Q: What does r2SCAN+rVV10 give for the reaction CoCp(CO)2 → Co(C5H5)(CO)* + CO (CoCp(CO)2 = dicarbonyl(cyclopentadienyl)cobalt) on amorphous HfO2 surface with an OH density of 6.7 nm⁻² (supercell area of 1.19 nm²) (remark: one patch of a glass that a learned potential made; other bonds change too; the saddle may be that of another motion)?
A: The atoms-in-molecules (AIM) charge of the reacting O atom at the transition state is -1.33 e, the atoms-in-molecules (AIM) charge of the reacting Co atom at the transition state is 0.70 e and the atoms-in-molecules (AIM) charge of the reacting C atom at the transition state is 1.12 e.